Formula	System	Functional	Electron affinity (EA) [eV]
scandium(III) selenide	2D slab, bilayer, one layer rotated by 180°, Se over deeper-lying Se	WC	4.90
Po<sub>2</sub>Bi<sub>2</sub>S	2D slab, 2L, parallel orientation, Po eclipsing Po	r²SCAN+D3(BJ)	4.26
PbAt2	sheet	rev-vdW-DF2	4.00
Sb<sub>2</sub>SSe<sub>2</sub>	2D slab, two monolayers stacked with a 180° twist, selenium above sulfur	r²SCAN+D3(BJ)	4.80
CaMgSbI	2D slab, two monolayers stacked with a 180° twist, iodine above calcium	HSEsol	3.56
boron monoselenide	2D slab, two monolayers stacked with a 180° twist, selenium above boron	r²SCAN+D3(BJ)	3.06